With r2SCAN+SOC, we obtain for Ti4Ni4In2BiSb (I-4) (-1.5% biaxial strain in the (001) plane) an E_strain of 6.393 meV atom⁻¹ and a mean in-plane stress σ∥ (positive = tensile) of -3.993 GPa.

With mBEEF, we obtain for Si7C (Pmm2) (+1.2% uniaxial strain along [010]) an E_strain of 1.627 meV atom⁻¹ and a uniaxial stress (+ tensile, − compressive) of 2.560 GPa.

With PET-MAD-S 1.6+D3(BJ) (machine-learned potential), we obtain for hexagonal tungsten silicide (P6₂22) (biaxial ε∥ = +2%, (101̄0) plane) an E_strain of 15.67 meV atom⁻¹ and a mean in-plane stress σ∥ (positive = tensile) of 9.320 GPa.

With DFT-r2SCAN, we obtain for yavapaiite-type SrGeP₂O₈ (C2/m) (+1% uniaxial deformation along [010]) an E_strain of 0.890 meV atom⁻¹ and a uniaxial stress (+ tensile, − compressive) of 2.339 GPa.

Calculations on Cs₂TiSe₃ (Cmcm) (biaxial ε∥ = -2%, (010) plane) with SG4 yield an E_strain of 3.934 meV atom⁻¹ and a mean in-plane stress σ∥ (positive = tensile) of -0.896 GPa.

Calculations on K₄SeSO₆ (P3m1) (-3% biaxial strain in (0001), no Poisson relaxation) with PET-MAD-S 1.6 (machine-learned potential) yield an E_strain of 9.256 meV atom⁻¹ and a mean in-plane stress σ∥ (positive = tensile) of -2.892 GPa.

Calculations on wurtzite gallium mononitride (P6₃mc) (biaxial ε∥ = +1%, (101̄0) plane) with GFN1-xTB (tight binding) yield an E_strain of 1.591 meV atom⁻¹ and a mean in-plane stress σ∥ (positive = tensile) of 1.947 GPa.

Calculations on Li₂AgBiBr₆ (R3) (biaxial ε∥ = +3%, (0001) plane) with DFT-r2SCAN yield an E_strain of 6.009 meV atom⁻¹ and a mean in-plane stress σ∥ (positive = tensile) of 1.119 GPa.